Computed values

With DFT-r2SCAN, we obtain for substitutional B on the N site (next to 3 Hf and 3 Zr) in Hf1 N2 Nb1 Zr1 in #160 (dopant: B, 25%) a lattice constant a of 3.228 Å, a lattice constant c of 23.33 Å, a mean distance from the doped site to its 6 nearest neighbours of 2.345 Å and a change in volume per atom of 3.841 %.

With DFT-r2SCAN, we obtain for Ta10 W1 in #12 a lattice constant a of 13.58 Å, a lattice constant b of 4.656 Å, a lattice constant c of 7.162 Å, a density of 16.89 g/cm³, a mean distance to the nearest neighbour of 2.814 Å and a β of the conventional cell of 120.0 °.

With DFT-HSE06, we obtain for Bi2 F8 Fe1 in #12 a lattice constant a of 9.987 Å, a lattice constant b of 7.340 Å, a lattice constant c of 4.774 Å, a density of 6.320 g/cm³, a mean distance to the nearest neighbour of 2.106 Å and a β of the conventional cell of 110.0 °.

With DFT-HSE06, we obtain for Cl6 Na1 Tl2 Y1 in #148 a lattice constant a of 7.599 Å and a lattice constant c of 18.16 Å.

Calculations on substitutional Zr on the La site (site 1 of 2) in Ca1 La5 S8 in #82 (1 of 10 replaced) with DFT-PBEsol yield a lattice constant a of 8.485 Å, a lattice constant c of 8.681 Å, a mean distance from the doped site to its 8 nearest neighbours of 2.917 Å and a change in volume per atom of -1.390 %.

With DFT-PBEsol, we obtain for Ag2 F5 Pd1 in #15 a lattice constant a of 10.87 Å, a lattice constant b of 5.481 Å, a lattice constant c of 8.219 Å, a density of 6.125 g/cm³, a mean distance to the nearest neighbour of 2.075 Å and a β of the conventional cell of 112.5 °.

With DFT-r2SCAN, we obtain for substitutional Ag on the Ir site in Ir2 Si3 Ti3 in #63 (1 of 12 replaced) a lattice constant a of 3.813 Å, a lattice constant b of 10.06 Å, a lattice constant c of 12.41 Å, a mean distance from the doped site to its 4 nearest neighbours of 2.454 Å and a change in volume per atom of 0.406 %.

Calculations on substitutional Bi on the Ir site in Ir2 Rh1 Te6 in #12 (1 of 12 replaced) with DFT-r2SCAN yield a lattice constant a of 20.16 Å, a lattice constant b of 4.049 Å, a lattice constant c of 5.474 Å, a mean distance from the doped site to its 6 nearest neighbours of 2.999 Å and a change in volume per atom of 2.366 %.

Calculations on substitutional Se on the Mg site in antifluorite magnesium methanide (1 of 32 replaced) with DFT-r2SCAN yield a lattice constant a of 5.468 Å and a change in volume per atom of 2.480 %.

Calculations on a (010)-oriented film of Hg3 S4 Zn1 (approximately 8 Å thick, indexed in the unit cell of the ordered structure) with DFT-PBEsol yield a lattice constant a of 7.044 Å, a lattice constant b of 13.49 Å, a mean distance to the nearest neighbour of 2.382 Å and a height between the outermost atoms of 6.660 Å.

Calculations on Rh2 Ru1 in #164 with DFT-r2SCAN yield a lattice constant a of 2.682 Å and a lattice constant c of 6.574 Å.

With DFT-r2SCAN, we obtain for substitutional Ta on the Ti site (14-fold site) in Ti1 W1 in #139 (1 of 16 replaced) a lattice constant a of 4.504 Å, a lattice constant c of 12.81 Å, a mean distance from the doped site to its 14 nearest neighbours of 2.950 Å and a change in volume per atom of 0.301 %.

With DFT-r2SCAN, we obtain for P substituting for O (site 1 of 3) in a sheet of AsO2 (1 in 16) a lattice constant a of 5.048 Å, a lattice constant b of 7.773 Å, a height between the outermost atoms of 5.750 Å, a mean distance from the doped site to its 2 nearest neighbours of 2.350 Å and a change in area per atom of 2.008 %.

With DFT-r2SCAN, we obtain for Au substituting for Ag in RbK2Ag3Sb2 in R-3m (1 in 12) a lattice constant a of 6.211 Å, a lattice constant c of 22.86 Å, a mean distance from the doped site to its 2 nearest neighbours of 2.681 Å and a change in volume per atom of -0.262 %.

Calculations on Cu9SbAs2S12 in I-42m with DFT-r2SCAN yield a lattice constant a of 5.296 Å and a lattice constant c of 31.73 Å.

Calculations on substitutional Re on the Ti site (site 1 of 2) in TiAl3 (titanium trialuminide) in #139 (dopant: Re, 12.5%) with DFT-r2SCAN yield a lattice constant a of 3.842 Å, a lattice constant c of 33.37 Å, a mean distance from the doped site to its 12 nearest neighbours of 2.771 Å and a change in volume per atom of -1.128 %.